DFT results

compound & space group & system & method & remark & defect formation energy [eV] \\
\hline
monoclinic Ga$_{7}$P$_{3}$As$_{3}$Sb & Cm & neutral missing P atom (v$_\text{P}$) (site 3 of 3), 42-atom cell, from the pure elements & MACE-MPA-0+D3(BJ) (machine-learned potential) & - & 2.96 \\
triclinic GaSeS & P1 & neutral missing Ga atom (v$_\text{Ga}$) (next to 2 S and 2 Se), 36-atom cell, from the pure elements & PET-MAD-S 1.6+D3(BJ) (machine-learned potential) & - & 2.81 \\
monoclinic Sn$_{3}$Ge$_{7}$Si$_{2}$ & Cm & neutral missing Ge atom (v$_\text{Ge}$) (site 2 of 7), 36-atom cell, from the pure elements & r2SCAN & - & 1.84 \\
monoclinic Pb$_{5}$Sn$_{3}$SSe$_{7}$ & Pm & neutral Pb-on-Se antisite defect (Pb$_\text{Se}$) (site 1 of 7), 32-atom cell, from the pure elements & TM & doubtful: it includes the strain energy of another functional's geometry & 2.41 \\
monoclinic Hf$_{2}$RuSi$_{2}$ & C2/m & neutral missing Hf atom (v$_\text{Hf}$) (15-fold site), 30-atom cell, from the pure elements & optB88-vdW & doubtful: it includes the strain energy of another functional's geometry & 3.73 \\
triclinic Hf$_{4}$Zr$_{3}$C$_{2}$N$_{5}$ & P1 & neutral missing Hf atom (v$_\text{Hf}$) (site 1 of 4), 42-atom cell, from the pure elements & r2SCAN & - & 2.14 \\
tetragonal SrMg$_{2}$Rh$_{2}$ & I4/mmm & neutral missing Rh atom (v$_\text{Rh}$), 25-atom cell, from the pure elements & r2SCAN & - & 0.71 \\
tetragonal BaZnIn$_{3}$ & I4mm & neutral missing Ba atom (v$_\text{Ba}$), 25-atom cell, from the pure elements & r2SCAN & - & 3.35 \\
ScRh3C & Pm-3m & neutral Rh-on-Sc antisite, 35-atom cell, from the pure elements & PBEsol & - & 5.03 \\
tetragonal Y$_{2}$Ni$_{4}$ZnAs$_{3}$ & P-4m2 & neutral missing Ni atom (v$_\text{Ni}$) (site 1 of 3), 30-atom cell, from the pure elements & r2SCAN & - & 0.51 \\
monoclinic Pb$_{6}$SnSSe$_{6}$ & Cm & neutral missing Pb atom (v$_\text{Pb}$) (site 4 of 6), 42-atom cell, from the pure elements & PET-OMat-S (machine-learned potential) & - & 1.28 \\
tetragonal Pd$_{12}$Zn$_{3}$Bi & P4/mmm & neutral missing Zn atom (v$_\text{Zn}$) (site 1 of 2), 32-atom cell, from the pure elements & r2SCAN & - & 2.44 \\